Simulation summary

Cs2CaI4 (space group I4/mmm, No. 139) / DFT-LDA / volume 46.6 Å³/atom
CsSrAlI6 (space group P312) / GGA-PBEsol / bulk modulus 9 GPa
SrSnTe2 (space group Cm) / GGA-PBEsol (remark: doubtful) / mean electronic relative permittivity 17.91 / long-wavelength refractive index (mean over directions) 4.232
Mg2CdZnO4 (space group P3m1, No. 156) / r2SCAN meta-GGA / hole mass (harmonic mean over directions) 1.260 m_e
SrMgAgSi2 (space group I-4m2) / DFT-LDA / volume 19.8 Å³/atom
Ba2SrPbSe4 (space group P2/m, No. 10) / AM05 (remark: doubtful: it includes the strain energy of another functional's geometry) / formation energy -1.64 eV/atom
Ga2Sc2AlN5 (space group R3m, No. 160), P = 12 GPa / r²SCAN+D3(BJ)-ATM / mean electronic relative permittivity 7.732 / long-wavelength refractive index (mean over directions) 2.781
Ti2TaRh3 (space group P4/mmm, No. 123) / HSEsol / calculated band gap 0.00 eV